First-principles data

When Fe on B's site in BN [F-43m] (net spin 5 μB at charge 0 and 4 μB at charge -1) is calculated with r2SCAN, the configuration coordinate displacement ΔQ for the 0/-1 transition is 0.34 amu^½ Å and the largest atomic displacement between the 0 and -1 charge states is 0.03 Å.

When a Si vacancy near the interface of SiO2 on Si(111) (1.9 Å into the Si from interface 1, at a site bonded to 4 Si) is calculated with HSE06 (remark: one site in one model; a nearby site is lower; a lower state of another sort isn't counted; the carrier is trapped on other atoms nearby; this method missed its lab check; includes rebonding), the configuration coordinate displacement ΔQ for the 0/-2 transition is 11.3 amu^½ Å.

When a zirconium–oxygen divacancy (V_Zr–V_O) in ordered Hf₀.₅Zr₀.₅O₂ [Pc] (on the O site with 2 Hf + 1 Zr neighbours at a mean 2.11 Å, net spin 1 μB at charge +1 and 0 μB at charge 0, in a metastable form at charge 0) is calculated with r2SCAN, the configuration coordinate displacement ΔQ for the +1/0 transition is 2.78 amu^½ Å and the largest atomic displacement between the +1 and 0 charge states is 0.27 Å.

When the vacancy-F pair (V_O–F_O) in α-quartz silica (net spin 0 μB at charge +3 and 1 μB at charge +2, in a metastable form at charge +2) is calculated with DD-r2SCAN (remark: one charge is never the lowest (negative U); the pair isn't bound at some charges; an unsure charge correction), the configuration coordinate displacement ΔQ for the +3/+2 transition is 10.06 amu^½ Å and the largest atomic displacement between the +3 and +2 charge states is 1.01 Å.

We ran HSE06 on the Sn-N pair (Sn_Ge–N_Ge) in alpha-germanium (net spin 0 μB at charge +1 and 1 μB at charge 0) and found that its configuration coordinate displacement ΔQ for the +1/0 transition is 0.92 amu^½ Å and its largest atomic displacement between the +1 and 0 charge states is 0.02 Å.

We ran DD-r2SCAN on Mo replacing Si (Mo_Si) in 3C-silicon carbide [F4̄3m] (net spin 0 μB at charge +2 and 1 μB at charge +1) and found that its configuration coordinate displacement ΔQ for the +2/+1 transition is 0.58 amu^½ Å and its largest atomic displacement between the +2 and +1 charge states is 0.05 Å.

When Si on Hf's site near the interface of Hf0.5Zr0.5O2/SiO2 on Si(001) (0.8 Å into the amorphous SiO2 from interface 2, the first interface of SiO2 with Hf0.5Zr0.5O2, at a site bonded to 5 O) is calculated with HSE06 (remark: one site in one model; one charge is only metastable; includes a wider rearrangement of the stack; not converged with the cell's size; this method missed its lab check; includes rebonding), the configuration coordinate displacement ΔQ for the 0/-1 transition is 23.0 amu^½ Å.

We ran HSE06 on interstitial H near the interface of amorphous Al2O3 on ZnO(11-20) (1.8 Å into the amorphous Al2O3 from interface 1, bonded to 1 O at charge +1, bonded to 1 Al at charge -1) (remark: one site in one model; one charge is only metastable; not converged with the cell's size; this method missed its lab check; includes rebonding) and found that its configuration coordinate displacement ΔQ for the +1/-1 transition is 11.6 amu^½ Å.

When Os replacing Ti (Os_Ti) in rutile titanium dioxide (net spin 3 μB at charge +1 and 2 μB at charge 0) is calculated with HISS (remark: depends on the cell's size), the configuration coordinate displacement ΔQ for the +1/0 transition is 1.32 amu^½ Å and the largest atomic displacement between the +1 and 0 charge states is 0.08 Å.

When Au on Ti's site in tetragonal SrTiO3 [I4/mcm] (net spin 0 μB at charge +1 and 1 μB at charge 0) is calculated with HSE06 (remark: one charge is never the lowest (negative U); depends on the cell's size; may include a distortion of the host itself), the configuration coordinate displacement ΔQ for the +1/0 transition is 2.69 amu^½ Å and the largest atomic displacement between the +1 and 0 charge states is 0.23 Å.

When Cr replacing Sn (Cr_Sn) in rutile tin dioxide [P4₂/mnm] (net spin 1 μB at charge +1 and 2 μB at charge 0) is calculated with HSE06 (remark: the spin is unsure), the configuration coordinate displacement ΔQ for the +1/0 transition is 1.63 amu^½ Å and the largest atomic displacement between the +1 and 0 charge states is 0.08 Å.

We ran HSE06 on Re replacing Ga (Re_Ga) in monoclinic gallium oxide (on the Ga site with 6 O neighbours at a mean 2.00 Å, net spin 2 μB at charge +2 and 3 μB at charge +1) and found that its configuration coordinate displacement ΔQ for the +2/+1 transition is 1.64 amu^½ Å and its largest atomic displacement between the +2 and +1 charge states is 0.10 Å.

We ran DD-r2SCAN on a vacancy of C next to interstitial H in C [Fd-3m] (net spin 2 μB at charge -1 and 1 μB at charge -2) and found that its configuration coordinate displacement ΔQ for the -1/-2 transition is 0.38 amu^½ Å and its largest atomic displacement between the -1 and -2 charge states is 0.07 Å.

We ran HSE06 on N_O near the a-HfO₂/a-InGaZn₄O₇ interface (5.5 Å into the amorphous HfO2 from interface 2, at a site bonded to 4 Hf) (remark: one site in one model; includes a wider rearrangement of the stack; not converged with the cell's size; this method missed its lab check; includes rebonding) and found that its configuration coordinate displacement ΔQ for the +4/-1 transition is 46.6 amu^½ Å.

We ran DD-r2SCAN on the N-Sc pair (Nᵢ–Sc_Ga) in wurtzite gallium nitride (net spin 1 μB at charge +2 and 2 μB at charge +1) and found that its configuration coordinate displacement ΔQ for the +2/+1 transition is 3.39 amu^½ Å and its largest atomic displacement between the +2 and +1 charge states is 0.51 Å.

We ran HSE06 on a vacant Al site close to the coherent, pseudomorphic Al₀.₂₅Ga₀.₇₅N/GaN(0001) interface (1.0 Å into the Al0.25Ga0.75N from interface 2, the N face, (000-1), of GaN against Al0.25Ga0.75N, at a site bonded to 4 N) (remark: one site in one model; the defect moves or rebonds away from this site; this method missed its lab check; includes rebonding) and found that its configuration coordinate displacement ΔQ for the +3/0 transition is 11.6 amu^½ Å.

We ran r2SCAN on P on Al's site in wurtzite AlN [P63mc] (net spin 1 μB at charge +1 and 0 μB at charge 0, in a metastable form at charge 0) (remark: one charge is never the lowest (negative U)) and found that its configuration coordinate displacement ΔQ for the +1/0 transition is 4.13 amu^½ Å and its largest atomic displacement between the +1 and 0 charge states is 0.60 Å.

When the vacancy-C pair (V_O–C_O) in alpha-alumina (net spin 0 μB at charge 0 and 1 μB at charge -1) is calculated with HISS, the configuration coordinate displacement ΔQ for the 0/-1 transition is 2.05 amu^½ Å and the largest atomic displacement between the 0 and -1 charge states is 0.21 Å.

When a vacancy of Zr in ZrSiO4 [I41/amd] (net spin 0 μB at charge -2 and 1 μB at charge -3) is calculated with HSE06 (remark: one charge is never the lowest (negative U)), the configuration coordinate displacement ΔQ for the -2/-3 transition is 6.01 amu^½ Å and the largest atomic displacement between the -2 and -3 charge states is 0.85 Å.

When interstitial H in wurtzite BeO [P63mc] (net spin 0 μB at charge +1 and 1 μB at charge 0, in a metastable form at charge +1) is calculated with r2SCAN (remark: one charge is never the lowest (negative U)), the configuration coordinate displacement ΔQ for the +1/0 transition is 1.62 amu^½ Å and the largest atomic displacement between the +1 and 0 charge states is 0.90 Å.

We ran HSE06 on an interstitial H atom (Hᵢ) in zinc telluride [F4̄3m] (net spin 1 μB at charge 0 and 0 μB at charge -1) (remark: one charge is never the lowest (negative U)) and found that its configuration coordinate displacement ΔQ for the 0/-1 transition is 14.61 amu^½ Å and its largest atomic displacement between the 0 and -1 charge states is 2.39 Å.

We ran HSE06 on Co replacing Hf (Co_Hf) in hafnium silicate [I4₁/amd] (net spin 3 μB at charge -2 and 2 μB at charge -3) and found that its configuration coordinate displacement ΔQ for the -2/-3 transition is 2.79 amu^½ Å and its largest atomic displacement between the -2 and -3 charge states is 0.29 Å.

We ran HSE06 on Mn replacing Ga (Mn_Ga) in zincblende gallium phosphide (net spin 4 μB at charge 0 and 5 μB at charge -1) and found that its configuration coordinate displacement ΔQ for the 0/-1 transition is 1.30 amu^½ Å and its largest atomic displacement between the 0 and -1 charge states is 0.05 Å.

We ran r2SCAN on Zn on Mg's site in MgO [Fm-3m] (net spin 1 μB at charge +1 and 0 μB at charge 0) (remark: one charge would lose its carrier to a band) and found that its configuration coordinate displacement ΔQ for the +1/0 transition is 0.56 amu^½ Å and its largest atomic displacement between the +1 and 0 charge states is 0.06 Å.

We ran r2SCAN on Ba on Zr's site in monoclinic ZrO2 [P21/c] (net spin 1 μB at charge -1 and 0 μB at charge -2) (remark: one charge is never the lowest (negative U)) and found that its configuration coordinate displacement ΔQ for the -1/-2 transition is 3.50 amu^½ Å and its largest atomic displacement between the -1 and -2 charge states is 0.23 Å.

We ran r2SCAN on the vacancy-Mg pair (V_O–Mg_Hf) in baddeleyite-type hafnium oxide (on the O site with 3 Hf neighbours at a mean 2.08 Å, net spin 0 μB at charge +2 and 1 μB at charge +1) (remark: one charge is never the lowest (negative U)) and found that its configuration coordinate displacement ΔQ for the +2/+1 transition is 4.84 amu^½ Å and its largest atomic displacement between the +2 and +1 charge states is 0.70 Å.

When a Si dangling bond (backed by three N) near the interface of Si3N4 on GaN(1-100) (4.5 Å into the amorphous Si3N4 from interface 1) is calculated with HSE06 (remark: one site in one model; one charge is only metastable; this method missed its lab check; includes rebonding), the configuration coordinate displacement ΔQ for the +1/-1 transition is 8.1 amu^½ Å.

We ran r2SCAN on the vacancy-Hf pair (V_Ga–Hf_In) in IGZO [P2/m] (with its cations ordered, on the In site with 6 O neighbours at a mean 2.19 Å, net spin 2 μB at charge 0 and 1 μB at charge -1) (remark: one charge is never the lowest (negative U)) and found that its configuration coordinate displacement ΔQ for the 0/-1 transition is 1.95 amu^½ Å and its largest atomic displacement between the 0 and -1 charge states is 0.12 Å.

When N_O near the a-SiO₂/a-InGaZnO₄ interface (3.0 Å into the amorphous InGaZnO4 from interface 1, at a site bonded to 1 Ga + 1 In + 2 Zn) is calculated with HSE06 (remark: one site in one model; a metastable level; the glass itself may hold the carrier; includes a wider rearrangement of the stack; not converged with the cell's size; an unsure charge correction; its depth differs with its charge; this method missed its lab check; includes rebonding), the configuration coordinate displacement ΔQ for the +3/+2 transition is 28.3 amu^½ Å.

We ran HSE06 on near-interface O interstitial in HfO₂/Si(001) (0.6 Å into the Si from interface 2, the lower (001) face of Si against HfO2, bonded to 2 Si at charge +2, bonded to 2 Si at charge 0) (remark: one site in one model; this method missed its lab check; includes rebonding) and found that its configuration coordinate displacement ΔQ for the +2/0 transition is 18.2 amu^½ Å.

When the H-N pair (Hᵢ–N_O) in B4 zinc oxide (net spin 1 μB at charge +3 and 0 μB at charge +2) is calculated with HISS (remark: one charge is never the lowest (negative U); the pair isn't bound at some charges), the configuration coordinate displacement ΔQ for the +3/+2 transition is 3.14 amu^½ Å and the largest atomic displacement between the +3 and +2 charge states is 0.20 Å.

We ran HSE06+D3(BJ) on a onefold-coordinated O atom bonded to a single Al near the interface of amorphous Al₂O₃ on monolayer WSe₂ (1.2 Å into the amorphous Al2O3 from interface 2) (remark: one site in one model; one charge is only metastable; the defect moves or rebonds away from this site; includes a wider rearrangement of the stack; this method missed its lab check; includes rebonding) and found that its configuration coordinate displacement ΔQ for the 0/-1 transition is 5.7 amu^½ Å.